First-principles data

Within hybrid DFT (HSE06), magnesium cadmium mercury telluride (Mg<sub>4</sub>CdHg<sub>5</sub>Te<sub>10</sub>) in C2, #5 is found to have a mean Cd–neighbor distance (4 nearest neighbors) of 2.840 Å and a mean Hg–neighbor distance (4 nearest neighbors) of 2.842 Å. Mg3CdHgSeTe4 in Cm was studied in hybrid DFT (HSE06), where its mean Cd–neighbor distance (4 nearest neighbors) equals 2.830 Å and its mean Mg–neighbor distance (4 nearest neighbors) equals 2.758 Å. Within DFT (r2SCAN), CdN6 in C2 is found to have a mean Cd–neighbor distance (4 nearest neighbors) of 2.288 Å. ZnCdHg<sub>3</sub>STe<sub>4</sub> in Cm, #8 was studied in DFT (r2SCAN), where its mean Cd–neighbor distance (4 nearest neighbors) equals 2.763 Å and its mean Zn–neighbor distance (4 nearest neighbors) equals 2.586 Å. Within hybrid DFT (HSE06), Ag2CdHg3Al2S8 in C2 is found to have a mean Cd–neighbor distance (4 nearest neighbors) of 2.511 Å and a mean Hg–neighbor distance (4 nearest neighbors) of 2.597 Å. ZnCd3Te4 in P1 was studied in DFT (PBEsol), where its mean Cd–neighbor distance (4 nearest neighbors) equals 2.816 Å. magnesium cadmium mercury selenide (MgCdHg<sub>2</sub>Se<sub>4</sub>) in P-1, #2 was studied in DFT (PBEsol), where its mean Cd–neighbor distance (4 nearest neighbors) equals 2.666 Å. Within DFT (r2SCAN), Cd<sub>3</sub>Hg<sub>5</sub>Be<sub>2</sub>S<sub>2</sub>Te<sub>8</sub> in Pm, #6 is found to have a mean Cd–neighbor distance (4 nearest neighbors) of 2.733 Å and a mean Hg–neighbor distance (4 nearest neighbors) of 2.767 Å. Within DFT (r2SCAN), cadmium mercury telluride (Cd<sub>2</sub>HgTe<sub>3</sub>) in Cmc2<sub>1</sub>, #36 is found to have a mean Cd–neighbor distance (4 nearest neighbors) of 2.841 Å. Within DFT (PBEsol), cadmium mercury sulfide (CdHg<sub>11</sub>S<sub>12</sub>) in Pm, #6 is found to have a mean Cd–neighbor distance (4 nearest neighbors) of 2.533 Å and a mean Hg–neighbor distance (4 nearest neighbors) of 2.550 Å. Hg<sub>4</sub>Zn<sub>5</sub>CdS<sub>6</sub>Te<sub>4</sub> in Cm, #8 was studied in DFT (r2SCAN), where its mean Cd–neighbor distance (4 nearest neighbors) equals 2.582 Å and its mean Zn–neighbor distance (4 nearest neighbors) equals 2.507 Å. MgCdSSe in Cm, #8 was studied in hybrid DFT (HSE06), where its mean Cd–neighbor distance (4 nearest neighbors) equals 2.600 Å. Mg<sub>3</sub>Cd<sub>3</sub>SSe<sub>5</sub> in Cm, #8 was studied in DFT (r2SCAN), where its mean Cd–neighbor distance (4 nearest neighbors) equals 2.635 Å and its mean Mg–neighbor distance (4 nearest neighbors) equals 2.556 Å.